[HSE] Ba₃NiO₄ in No. 167, +2.4% uniaxial strain along [11-20]: largest local magnetic moment (spin contribution) = 1.520 Bohr magnetons, ΔE vs. the undeformed cell = 2.927 meV per atom, uniaxial stress (tension positive) = 2.018 GPa